Simulation summary

formula	space group	system	functional	remark	result
gas-phase reaction ZrCpMe3 → ZrCpMe2 + Me	-	-	CCSD(T)//PBE0-D3(BJ)	not checked against measurements	bond dissociation enthalpy at 298 K 301.6 kJ/mol
amorphous In-Ga mixed oxide with a molar In-to-Ga ratio of 1:2	-	In atom (with a share of the trapped electrons; neighbours O at 2.08, 2.15, 2.16, 2.23 and 2.30 Å; nearest metal In at 2.72 Å; 5.31 Å from the defect) at interstitial H (charge -1; as a hydroxyl; nearest metals Ga at 2.4 Å, In at 2.5 Å, In at 2.8 Å, Ga at 2.9 Å and Ga at 3.0 Å)	r²SCAN	not checked against measurements; a learned potential made the glass; it may ionize in a larger cell; metals trap two of the electrons, and in HSE06 such forms are almost never as stable as charge +1; without the cell's charged background, about 0.2 eV higher per unit of positive charge; with the core hole its sign may differ	initial-state In 1s binding-energy shift (relative to its element's mean in the defect-free film) -0.51 eV; initial-state In 1s binding-energy shift (relative to the same atom without the defect) -0.35 eV
CaAuIn	Pnma	r2SCAN structure, axes b < a < c	PBEsol + Boltzmann transport with a constant relaxation time	the same calculation in r2SCAN missed its lab check on Hall coefficients for a constant mean free path	ordinary weak-field Hall coefficient at 295 K (negative if electron-like) (field along a) 3.25 ×10⁻¹⁰ m³/C; ordinary weak-field Hall coefficient at 295 K (negative if electron-like) (field along b) -5.73 ×10⁻¹⁰ m³/C; ordinary weak-field Hall coefficient at 295 K (negative if electron-like) (field along c) -3.18 ×10⁻¹⁰ m³/C; ordinary weak-field Hall coefficient at 295 K (negative if electron-like) (averaged over directions) -1.89 ×10⁻¹⁰ m³/C
gaseous SnH3I	-	name: trihydridoiodotin	B2GP-PLYP-D3(BJ)//ωB97X-D3(BJ)	not checked against measurements; probably a little low, as the bonds to iodine come out too short	anion vertical detachment energy 2.08 eV
CH2CCHCCH on Al/Ir-terminated IrAl(110)	-	-	optB88-vdW//rev-vdW-DF2	the same calculation in rev-vdW-DF2 missed its lab check	adsorption energy (negative if bound) -3.39 eV; formation energy (against CH4(g) and H2(g)) 5.85 eV
β-Si3N4(0001) with 6.0 NH2 and 6.0 NH per nm²	-	band of the scissor of CH2 bonded to C and Si (one mode per cell) at the reacting site after the step N-H* + Si(nPr)Cl3 → N-Si(nPr)Cl2* + HCl, 1.5 nm² cell	GGA-PBEsol	not checked against measurements; the product may have lower forms	infrared intensity (per cell, field normal to the surface) 0.3 km/mol
an interstitial O2 molecule in amorphous Ga-Zn oxide (Ga:Zn = 1:2)	-	at a site beside a void where it rests at charge 0 as a triplet O2 molecule, with O bonded to no metal, and O bonded to no metal, Fermi level at the conduction band minimum, against O2 gas	HSE	a learned potential made the glass; not checked against measurements, and a related check on crystals missed; without dispersion; one site in one model	formation energy (charge 0) 1.12 eV; formation energy (charge -2) -0.10 eV
uncovered (111) face of iridium	-	Cl atom (bonded to Ga) of intact adsorbed GaCl3, areal coverage of 0.98 per square nanometer	RPBE ΔSCF on r2SCAN+rVV10 geometries	its lab check passed, but had no case like this; at best metastable, as a reacted form is lower; a charge-transfer final state, so the main line may lie higher	core-level Cl 2p3/2 binding energy (from the Fermi level, calibrated to one measured line) 198.05 eV
amorphous In-Zn mixed oxide with a molar In-to-Zn ratio of 1:2	-	O atom (neighbours Zn at 1.91 Å (which has 3 O), Zn at 1.92 Å (4 O), Zn at 2.05 Å (4 O), In at 2.13 Å (6 O); 2.56 Å from the defect) at an O vacancy holding one H (charge +1; as H on metal; the missing O was bonded to 2 In and 2 Zn; nearest metals Zn at 1.9 Å, In at 2.1 Å, In at 2.3 Å, Zn at 2.9 Å and Zn at 3.5 Å)	r²SCAN	not checked against measurements; a learned potential made the glass; without the cell's charged background, about 0.2 eV higher per unit of positive charge; with the core hole its sign may differ	initial-state O 1s binding-energy shift (relative to its element's mean in the defect-free film) 0.13 eV; initial-state O 1s binding-energy shift (relative to the same atom without the defect) 0.31 eV
interstitial O at the asymmetric 48.9° Σ51 (1 -4 0)/(-10 -2 7) grain boundary in bcc Mo	-	site at rank 115 of 121 in descending stability according to a machine-learned interatomic potential, solute atoms per area 0.81 nm⁻²	PBEsol + Landauer transport	the same calculation in r2SCAN missed its lab check on pure metals' clean boundaries	specific resistance added to the clean boundary's 0.028 fΩ m²; specific resistance 1.01 fΩ m²; mean electron reflection probability (incident from the (1 -4 0) grain) 57.0 %; mean electron reflection probability (incident from the (-10 -2 7) grain) 54.8 %; Landauer conductance per area 0.5530 ×10¹⁵ S/m²
CH3CCHC(CH2)O(ads) on the mixed Sc–Si termination of ScSi(010) (unit cell edges c < a < b)	-	-	rev-vdW-DF2	-	net Bader charge on the adsorbate -1.67 e; work function change on adsorption (one adsorbate per 1.16 nm²) 0.50 eV; highest harmonic wavenumber of the adsorbate 3105 cm-1
amorphous InGaZnO4 of low density (4.75 g/cm³)	-	Zn atom (bonded to 4 O at 1.90 to 2.07 Å), defect-free, quenched sample 6	r2SCAN with semicore states	such values missed their lab check; a learned potential made the glass	quadrupole coupling C_Q of ⁶⁷Zn 22.8 MHz
gaseous [LiH]2	-	name: lithium hydride dimer	B2GP-PLYP-D3(BJ)//ωB97X-D3(BJ)	not checked against measurements; the ion is at best metastable	adiabatic electron affinity (the anion is rearranged) 0.05 eV; anion vertical detachment energy (the anion is rearranged) 1.02 eV
amorphous organosilicate dielectric (SiCOH) containing one -CH3 group per silicon atom (simulated as Si22C22O33H66)	-	one triplet O2 molecule, at the bottleneck in one periodic cell, closest contact 2.43 Å between O of the gas and H of the glass, opening centred 2.02 Å from the nearest atom of the undisturbed structure	rev-vdW-DF2 on r2SCAN+rVV10 geometries	not checked against measurements; the glass is a bond-switching model; the search can miss sites where the gas takes an electron or reacts; a lower path may be missing	barrier to permeation (highest point of the easiest path through the glass, relative to the free gas) 0.18 eV; barrier to diffusion (highest point of the easiest path through the glass, relative to the lowest site) 0.39 eV
the aqueous reaction H2O + SiF3(OAs(OH)2) → As(OH)3 + SiF3(OH)	-	undissociated molecules at 1 mol/L in pure water, no explicit solvent	r2SCAN-D4/SMD//B3LYP-D4	checked against only a few measurements	Gibbs energy of reaction at 25 °C -6.4 kJ/mol
c-BN	-	boron-site nickel, charge q = 0, 2S = 3, n_def = 1×10²⁰ cm⁻³	PBEsol (partly with r2SCAN force constants) + T-matrix and Boltzmann transport	the same calculation in r2SCAN missed its lab check; leaves out scattering by the defect's spin or reorientation; from a small supercell, whose images affect the defect strongly	lattice thermal conductivity at 200 K 567 W/(m K); lattice thermal conductivity at 400 K 326 W/(m K); lattice thermal conductivity at 600 K 272 W/(m K)
third transition state in the aqueous cleavage of the Si-O bond of Si(OH)3-OAl(OH)3⁻ (a cluster model of a silicate of Al) by acid hydrolysis with H3O⁺	-	3 further explicit waters, etchant at 1 mol/L, associative path; at this point: Si-O breaks and H transfer	ωB97M-V/SMD//B3LYP-D4	-	Si-O Wiberg bond order (bond to the leaving group) 0.34; intrinsic atomic orbital charge on the central Si 1.88 e; intrinsic atomic orbital charge on the leaving O -0.87 e
gas-phase reaction InMe(NMe2)2 → InMe(NMe2) + NMe2	-	-	a collision-limit estimate on PBE0-D3(BJ)	not checked against measurements	log10 of an upper bound on the high-pressure rate constant in s⁻¹ (200 °C) -5.7; log10 of an upper bound on the high-pressure rate constant in s⁻¹ (300 °C) -1.3; log10 of an upper bound on the high-pressure rate constant in s⁻¹ (400 °C) 1.8
electron-induced loss of a singly charged iodine cation from gas-phase SnHI leaving neutral SnH and 2 free electrons	-	-	ωB97M-V//ωB97X-D3(BJ)	not checked against measurements	thermochemical threshold energy at 0 K 12.91 eV
Cu2SrGe2	I4/mmm	at the r2SCAN equilibrium geometry	r²SCAN	-	mean Fermi velocity 9.02 ×10⁵ m/s
Si(001)/SiO2 system	-	Si dangling bond (backed by three Si, a centre of the Pb family) near the interface, depth in Si = 1.0 Å, relative to interface 1	HSE	one site in one model; this method failed its lab check	effective correlation energy U (charge 0) 1.08 eV
initially bare bixbyite In2O3(111), after replacing 1.7 O per nm² by S	-	surface area of 1.78 nm² per cell	RPBE//r2SCAN+rVV10	-	shift of the vacuum level from the unmodified surface (against the potential deep in the slab) 0.30 eV
the reaction Al(CH3CH(CH2)CH3)(acac)* → Al(acac)* + CH3CH(CH2)CH3* on Al/Sc-terminated Al3Sc(111)	-	acac: acetylacetonate	harmonic transition-state theory on r2SCAN+rVV10//rev-vdW-DF2	the same calculation in rev-vdW-DF2 missed its lab check on barriers	log10 of the forward rate constant in s⁻¹ (200 °C) 1.3; log10 of the forward rate constant in s⁻¹ (300 °C) 3.5; log10 of the forward rate constant in s⁻¹ (400 °C) 5.0; log10 of the backward rate constant in s⁻¹ (300 °C, per site at unit coverages) 6.9
dissociation of adsorbed HCOO into adsorbed CO2 and H on Ru(10-15)	-	-	harmonic transition-state theory on optB88-vdW//rev-vdW-DF2	the same calculation in rev-vdW-DF2 missed its lab check on barriers	log10 of the forward rate constant in s⁻¹ (200 °C) 1.2; log10 of the forward rate constant in s⁻¹ (300 °C) 3.2; log10 of the forward rate constant in s⁻¹ (400 °C) 4.6; log10 of the backward rate constant in s⁻¹ (300 °C, per site at unit coverages) 4.1
non-crystalline SiO2 with 4.1 surface OH groups per square nanometer	-	reaction O-H* + Mo(NtBu)2(NMe2)2 → O-Mo(NtBu)2(NMe2)* + HNMe2 (Mo(NtBu)2(NMe2)2 = bis(tert-butylimido)bis(dimethylamido)molybdenum) at a full inhibitor layer of bis(dimethylamino)dimethylsilane (bound by SiMe2(NMe2)2 + H* → SiC4H12N* + C2H7N; 2.1 per nm²), less one molecule per cell,, A = 1.45 nm² per cell	optB88-vdW//r2SCAN+rVV10	not checked against measurements; one patch of a glass that a learned potential made; the reference layer relaxed to a lower form; the slab has a lower form	reaction energy (from the separated reactants to the adsorbed products) -1.62 eV; reaction energy (from the separated reactants to the separated products) -1.01 eV
single gas-phase pair of neutral Na and Ge atoms	-	lowest electronic state found, unrestricted calculation	scalar-relativistic LDA	unlike r2SCAN's	net number of unpaired spins (1.3 Å apart) 1
amorphous 1:1:4 indium-gallium-zinc oxide	-	O atom (bonded to 4 Zn; 3.29 Å from the defect) at interstitial H (charge +1; as a hydroxyl; nearest metals Zn at 2.5 Å, Zn at 2.5 Å, Zn at 2.6 Å, Zn at 2.7 Å and Ga at 3.2 Å)	LAK on r2SCAN geometries	such values missed their lab check; a learned potential made the glass	quadrupole coupling C_Q of ¹⁷O -1.38 MHz
layer of O adatoms on the (110) surface of NiAl with mixed Al-Ni termination	-	in-plane cell area 0.94 nm²	r2SCAN+rVV10//rev-vdW-DF2	not checked against measurements; lies above a mixture of thinner and denser layers in rev-vdW-DF2	mean formation energy per adsorbate (6.4 per nm², against O2(g)) -3.64 eV
Si adatom on CaSi(010) (CrB-type, Ca-terminated)	-	most stable bulk-truncated termination	r²SCAN	not checked against measurements; uses lower magnetic states in which it wasn't relaxed	effective formation energy (against the bulk, stoichiometric crystal at 300 °C) 0.54 eV
electron-induced loss of a singly charged hydrogen cation from gas-phase MoH2F2 leaving neutral MoHF2 and 2 free electrons	-	-	r2SCAN-D4//ωB97X-D3(BJ)	not checked against measurements; a ground state's spin is unsure	thermochemical threshold energy at 0 K 16.25 eV
prereaction complex for the ligand exchange GaF3(g) + Al(CH3)2Cl(g) → GaClF2(g) + Al(CH3)2F(g)	-	spin-zero state	ωB97M-V//ωB97X-D3(BJ)	not checked against measurements	enthalpy at 298 K relative to the separated reactants -177.7 kJ/mol
gas-phase dissociation Ru(allyl)I(CO)2 → RuI(CO)2 + allyl	-	-	ωB97M-V//ωB97X-D3(BJ)	not checked against measurements	bond dissociation energy at 0 K 2.46 eV